Simulation summary

ordered ZnSe₀.₅Te₀.₅(11-20) surface [P3m1, No. 156] (4.2 Å slab) was studied in HSE06@PBE, where its conduction band minimum below the vacuum level equals 2.91 eV. Si₃As₃N(0001) surface [P6₃/m, No. 176] (3.8 Å slab) was studied in DFT (r2SCAN), where its conduction band minimum below the vacuum level equals 3.59 eV. Within DFT (PBE), a (10-10) film of LiCl (~14 Å thick, outermost Cl replaced by F) is found to have a conduction band minimum below the vacuum level of 1.30 eV. ordered In₀.₅Ga₀.₅As(11-20) surface [P3m1, No. 156] (8.3 Å slab) was studied in DFT (r2SCAN), where its conduction band minimum below the vacuum level equals 3.81 eV. Within DFT (PBEsol), In₂GaAs₂Sb(11-20) surface [P3m1, No. 156] (4.3 Å slab) is found to have a conduction band minimum below the vacuum level of 3.74 eV. Within DFT (r2SCAN), TiO₂-II(001) surface (9.8 Å slab) is found to have a conduction band minimum below the vacuum level of 4.44 eV. In the lab, TiO2 (phase not stated) shows an electron affinity of 4 eV. A sheet of 3R-MoSe₂ (1 monolayer) was studied in PBE+D3(BJ), where its conduction band minimum below the vacuum level equals 3.72 eV. A sheet of As₂O₃ [P2₁/c, No. 14] (number of layers: 2) was studied in PBE+D3(BJ), where its conduction band minimum below the vacuum level equals 2.48 eV.